Calculated properties

crystal; symmetry; case; method; remark; result; measured
AgNiCuBi; P3m1; keeping the AgAuCuBi lattice; GGA-PBEsol; -; "mean distance to the closest neighbouring atom 2.698 Å; avg. NN distance at the Ni site (12 neighbors) 2.953 Å"; -
Zn3Si2GeN6; P31m; +1.6% uniaxial strain along [11-20], other dimensions held; GGA-PBE; -; calculated energy gap 0.00 eV; -
Sn4Ge3Pb3; Imm2; -; revTPSS; -; calculated energy gap 0.00 eV; -
TiTaNb2Co8; R3m; under biaxial strain of +3% in the (0001) plane; TPSS; -; electronic DOS in a window of about ±0.4 eV centered on the Fermi energy 1.529 states/eV per atom; -
SnAl2; Immm; +1.6% biaxial strain in the (010) plane; GGA-PBE; -; "maximum first-shell Al–neighbour separation r_max 3.269 Å; ε⊥ (normal to the (010) plane) -1.726 %"; -
Mg2SnSiO6; R3; -; GGA-PBEsol; doubtful; mh* (harmonic average over directions) 2.054 mₑ; -
SrZrO2Se; P4/mmm; -; GGA-PBE; -; calculated energy gap 1.87 eV; -
LiScCo4Se8; F-43m; -; r2SCAN meta-GGA; -; wavenumber of the lowest-lying optical phonon at the Brillouin zone centre (negative if imaginary) 91.24 cm-1; -
HfTaCSi; R3m; -; revTPSS; -; formation energy per atom -0.65 eV/atom; -
Ta2TiC2Si; I4mm; -; r2SCAN meta-GGA; doubtful: it includes the strain energy of another functional's geometry; formation energy per atom -0.49 eV/atom; -
SiC (carborundum); P3m1; under biaxial strain of +1.5% in the (10-10) plane; GFN1-xTB (tight binding); -; "mh* (harmonic average over directions) 0.902 mₑ; energy difference ΔE with respect to the unstrained lattice 7.023 meV/atom; mean in-plane stress σ∥ (positive = tensile) 6.523 GPa"; unstrained SiC (phase not stated): hole mass = 1 m_e
LaFeNi4; P-6m2; +2.4% biaxial strain in the (11-20) plane; CHGNet 0.3.0 (machine-learned potential); -; volume per atom 14.8 Å³/atom; -
GeSi3; Pmm2; at 1 GPa; GFN1-xTB (tight binding); doubtful: the gap is so narrow that the bands may be inverted; mh* (harmonic average over directions) 0.236 mₑ; -
B2HfO5; P21/c; [001]–[010] shear strain: +4.5%; GGA-PBE; -; "mean distance to the closest neighbouring atom 1.538 Å; shortest O–neighbor distance in the first coordination shell 1.428 Å; maximum first-shell O–neighbour separation r_max 1.553 Å"; -
Ni2Cu; I4/mmm; -; DFT-LDA; -; net magnetization 0.26 μ_B/atom; -
Sn4GeSi3; Pm; -1% uniaxial strain along [010]; GGA-PBE; -; calculated energy gap 0.00 eV; -